Calculated properties

Calculations on Au1 Cs1 K1 Pb3 Rb1 Sn1 in Pmn2$_1$, No. 31 with r²SCAN+rVV10 yield a calculated density of 6.35 g/cm³, a decomposition energy ΔE$_d$ (compound minus competing phases) of -3 meV atom⁻¹ and a cohesive energy per atom of 2.75 eV atom⁻¹.
With r²SCAN+U+rVV10, we obtain for α-chromium tetrafluoride a largest atom-resolved magnetic moment of 1.55 Bohr magnetons, a μ_0M_s of 0.00 T and a magnetic energy difference ΔE = E$_{other}$ − E$_{FM}$ (lowest-energy other order) of -13 meV per magnetic atom.
With hybrid DFT (HSE06), we obtain for Cd1 Ge2 P4 Zn1 in I$\bar{4}$, No. 82 a theoretical band gap of 1.86 eV.
With DFT (r2SCAN), we obtain for Sc2Si in Pnma a formation enthalpy of -0.66 eV atom⁻¹.
With HSE06 fit to orders, Monte Carlo, we obtain for As2 Mn2 Zn1 in P4$_2$/nmc, No. 137 (remark: classical, and 398 K with the quantum factor) a T_N (HSE06, fit to magnetic configurations) of 283 K.
Calculations on the (100) surface plane of Li3 Nb1 Te4 in P$\bar{4}$3m, No. 215 with r²SCAN+rVV10 (remark: may be polar) yield a surface energy of 0.38 J m⁻².
Calculations on B6 Co1 Sc1 V1 in Pmma, No. 51 with DFT (r2SCAN) yield a cell volume per atom of 8.3 A^3/atom.
Calculations on Ag1 C1 K1 in C2/m, No. 12 (no spin) with DFT (r2SCAN) yield a formation enthalpy of 0.33 eV atom⁻¹.